When monoclinic InKRb₂F₆ is calculated with DFT-r2SCAN, the net moment is 0.00 μB/atom. When CuBiTeBr₂ [Pnma] is calculated with HSEsol, the net moment is 0.00 μB/atom. We ran DFT-r2SCAN on ZnTi₂B₂ [P4/mbm] and found that its net moment is 0.00 μB/atom. We ran DFT-r2SCAN on Ni₂PaB₂C [I4/mmm] and found that its net moment is 0.00 μB/atom.